DFT results

[PET-OMat-S (machine-learned potential)] trigonal MnBi₂O₆ (P-31m) (remark: not the ground state): elastic modulus C44 = 38.51 GPa, maximum phonon frequency at Γ (simulation cell) = 518.0 cm-1, Poisson's ratio from the Hill-averaged bulk and shear moduli = 0.297, v_L (polycrystal) = 4.407 km s⁻¹, shear sound speed (polycrystalline) = 2.367 km s⁻¹, elastic-constant Debye temperature T_D = 326.5 K
[BEEF-vdW] WRu2Si (P4/mmm): V/N = 13.8 Å^3/atom
[r2SCAN] trigonal KGeP (P3m1): CBM effective mass = 0.29 mₑ
[MACE-MPA-0 (machine-learned potential)] orthorhombic In₂Al₂N₃As (Cmm2), on the lattice of Ga2Al2N3As: lowest Γ-point phonon frequency excluding acoustic modes (imaginary reported as negative) = 91.60 cm-1
[PBEsol] orthorhombic GaAl₂Bi₃ (Pmn2₁) (remark: without LO-TO splitting): ω_max(Γ) = 297 cm-1
[SG4] tetragonal Mg₅PdSn (P4/mmm): lowest Γ-point phonon frequency excluding acoustic modes (imaginary reported as negative) = 98.64 cm-1
[HSE06] rhombohedral Pd₂Ag₃ (R-3m): E_f = -0.10 eV atom⁻¹
[PBEsol] rhombohedral InAl₅Sb₆ (R3): G_VRH = 26.72 GPa, E_Hill = 68.38 GPa, elastic modulus C11 = 91.01 GPa, elastic modulus C12 = 36.24 GPa, elastic modulus C13 = 26.39 GPa